First-principles data

Compound, Space group, Method, Remark, Energy relative to the composition-weighted average of CsRbV2N4 and CsRbNb2N4 in their F-43m forms [meV per atom]
CsN4NbRbV, F-43m, DFT (r2SCAN), doubtful: the cell and its end members may not have kept one structure, 5.334